methylated amorphous SiO2 (a model of SiOCH), with 2.8 Si-CH3 and 1.4 OH per nm², reaction OH* + BuPO3H2 → O2P(OH)Bu* + H2O (BuPO3H2 = butylphosphonic acid), 1.45 nm² cell, gas at 10 Pa; transition-state theory on HSE06-D3(BJ)//r2SCAN+rVV10 (remark: r2SCAN+rVV10 missed its lab check on sticking probabilities; one patch of a glass that a learned potential made; the slab may have a lower form); log10 of the site-normalised net rate (s⁻¹) at 150 °C, parallel reactions not considered: 1.1; log10 of the site-normalised net rate (s⁻¹) at 250 °C, parallel reactions not considered: 0.4; log10 of the site-normalised net rate (s⁻¹) at 350 °C, parallel reactions not considered: -0.2; log10 of the site-normalised net rate (s⁻¹) at 450 °C, parallel reactions not considered: -0.7
bare Ru(0001), reaction RuCp2 → Ru(C5H5)* + C5H5* (dissociative adsorption), 1.01 nm² cell; r2SCAN+rVV10 (remark: crowded by its periodic images; the saddle covers only a later part of the step; the saddle may be that of another motion); TS bond length r(Ru–C), shortest of 5 bonds broken in the reaction: 2.44 Å; TS bond length r(Ru–C), longest of 5 bonds broken in the reaction: 4.78 Å; minimum possible magnitude of the imaginary frequency at the saddle point: 50 cm⁻¹
low-density amorphous InGaZnO4 (5.53 g/cm³), O atom (bonded to 3 In and 1 Ga; 2.92 Å from the defect) at an O vacancy (charge 0; the missing O was bonded to 2 In and 1 Ga; nearest metals In at 1.5 Å, Ga at 1.7 Å, In at 2.5 Å, Zn at 3.2 Å and In at 3.5 Å); r2SCAN (remark: not checked against measurements; a learned potential made the glass; with the core hole its sign may differ); initial-state O 1s core-level binding energy shift relative to the O average in the defect-free film: -0.02 eV; initial-state O 1s core-level binding energy shift relative to the same atom in the defect-free structure: -0.11 eV
Zr (zirconium) in P63/mmc, N–vacancy complex, N next to 5 Zr, including the vacancy's formation, N taken from NH3 with release of H2; r2SCAN (remark: not checked against measurements; a site further from the vacancy may bind it more); solution energy E_sol excluding zero-point energy: -0.33 eV; E_sol (with ZPE): -0.77 eV
interfacial In in the Cu(111)/SiO2(0001) coincidence interface (crystalline SiO2, α-quartz structure, O-terminated), one solute atom per 0.66 nm², matched at 4:1 surface cells, rotated by 0°, SiO2 strained by 2.8% and 2.8%; RPBE (remark: the same calculation in r2SCAN missed its lab check; an idealized interface, with no sites tried inside the SiO2; the conductor would break within itself first; the bare oxygen-rich face may have a lower form); Rice-Wang change in work of separation per solute atom, solute on the Cu fracture surface (negative if embrittling): -0.59 eV
C2H5(a) → CH3CH(a) + H(a) on TiN(100)-N/Ti; harmonic transition-state theory on optB88-vdW//rev-vdW-DF2 (remark: the same calculation in rev-vdW-DF2 missed its lab check on barriers); log₁₀ of the forward rate constant kf (s⁻¹) at 200 °C: -7.7; log₁₀ of the forward rate constant kf (s⁻¹) at 300 °C: -4.3; log₁₀ of the forward rate constant kf (s⁻¹) at 400 °C: -1.8; base-10 logarithm of the per-site reverse rate constant in s⁻¹ at 300 °C and unit coverages: 8.2
BN (boron nitride) in F-43m, arsenic interstitial, charge -1, no free-carrier scattering, 1e20 defects/cm³; HSE06 (partly with r2SCAN force constants) + T-matrix and Boltzmann transport (remark: the same calculation in r2SCAN missed its lab check on dopants that give free carriers; the defect's scattering is probably a little low; from a small supercell, whose images affect the defect strongly); mean inverse phonon lifetime at 3 THz from defect-induced force-constant changes alone: 0.31 ns⁻¹; mean inverse phonon lifetime at 4 THz from defect-induced force-constant changes alone: 1.1 ns⁻¹; mean inverse phonon lifetime at 6 THz from defect-induced force-constant changes alone: 8.4 ns⁻¹; mean inverse phonon lifetime at 8 THz from defect-induced force-constant changes alone: 97 ns⁻¹; mean inverse phonon lifetime at 12 THz from defect-induced force-constant changes alone: 200 ns⁻¹; mean inverse phonon lifetime at 16 THz from defect-induced force-constant changes alone: 170 ns⁻¹
W (wolfram) in Im-3m, vacancy-mediated migration of silver, on W's site, paired with a vacancy of W; r2SCAN; silver Bader net charge in the minimum-energy state: -0.48 e; Ag magnetic moment in the lowest-energy configuration: 0.0 μ_B; ΔV_rel (ground state): -4.6 Å^3; minimum Ag-W distance in the ground state: 2.72 Å